SrWF6 (#148) by r2SCAN+U => m* of holes parallel to the (001) plane 22 m_e, hole effective mass along the c axis 12 m_e
LaAu3Sn (#63) by DFT-r2SCAN => volume-normalised absorption cross-section of a small spherical particle in water over 400–700 nm 22 μm²/μm³, volume-normalised absorption cross-section of a small spherical particle in water over 700–1350 nm 4.6 μm²/μm³
Tl3Mg2ZnF9 (#164) by r2SCAN with spin–orbit coupling => spin splitting ΔEVB 0.00 meV, linear spin-splitting coefficient for holes 0.00 eV Å, spin splitting of the conduction band 0.00 meV, conduction-band spin-splitting coefficient α 0.00 eV Å
CaMgPt4 (#216) by DFT-r2SCAN => ε1 at 633 nm -6.4, imaginary dielectric function ε2(633 nm) 17